Computed values

r2SCAN molecular dynamics predicts that the recoil ejection of O from the surface of fluorinated α-Al2O3(0001), with 15.3 bridging F per nm² (kick 25° from the outward normal at a random open azimuth to the O atom, which has 4 O-Al bonds to the surface and lies 2.07 Å below the highest atom, 1.37 nm² cell at 0 K, one trajectory after a recoil of 20.51 eV) has a backward pull on the O atom 67.84 fs into the trajectory of 0.44 eV/Å, a backward pull on the O atom 85.84 fs into the trajectory of -0.04 eV/Å and a backward pull on the O atom 103.58 fs into the trajectory of 0.00 eV/Å.
r2SCAN molecular dynamics predicts that the recoil ejection of O from the surface of initially clean Al(110) surface with O at a coverage of 1.1 × 10¹⁴ cm⁻² (T = 0 K, cell area A = 0.90 nm², E_recoil = 9.075 eV, outward and ⊥ surface, outermost O bound to 3 substrate Al atoms, single trajectory) has a backward pull on the O atom 5.24 fs into the trajectory of 3.15 eV/Å, a backward pull on the O atom 10.98 fs into the trajectory of 4.32 eV/Å, a backward pull on the O atom 16.57 fs into the trajectory of 4.20 eV/Å, a backward pull on the O atom 24.68 fs into the trajectory of 2.16 eV/Å, a backward pull on the O atom 34.31 fs into the trajectory of 1.60 eV/Å and a backward pull on the O atom 47.81 fs into the trajectory of 1.06 eV/Å.